Computed values

r2SCAN-L gives Ti2CoN2 (space group I4/mmm) an average DOS within approximately ±0.2 eV of the Fermi level of 0.300 states/eV per atom and a spin polarisation near the Fermi level of 60.26 %.
HSE gives Sr3Sb2O8 (space group R-3m) (under biaxial strain of -1% in the (0001) plane) a calculated lowest direct band-gap energy E_dir of 4.471 eV.
HSE06+BSE predicts that HfTeF2 (space group Pmmn) has a median photon energy hν for optical transitions of 3.902 eV.
LDA gives HfTiBr6 (space group Fm-3m) (remark: not the ground state) an average DOS within approximately ±0.2 eV of the Fermi level of 0.668 states/eV per atom, a spin polarisation near the Fermi level of 77.00 % and a largest local magnetic moment (spin contribution) of 1.238 μ_B.
PET-OMat-S (machine-learned potential) gives Nb2WSi3C6 (space group P3m1) an incompressibility of 195 GPa.
r2SCAN+rVV10 gives Rb2TaNbO6 (space group Imm2) (remark: doubtful) a hole effective mass (harmonic mean over directions) of 1.683 m0.
r²SCAN predicts that NbW6Al (space group R-3m) has a C33 of 451.1 GPa, a C44 of 98.98 GPa, a ν (Hill average) of 0.319, a longitudinal sound speed in the polycrystalline material of 5.118 km s⁻¹, an aggregate shear-wave velocity VS of 2.639 km s⁻¹ and a ΘD (elastic) of 349.3 K.
r²SCAN predicts that In4BiS3 (space group I4/mmm) has a cell volume per atom of 24.6 A^3/atom.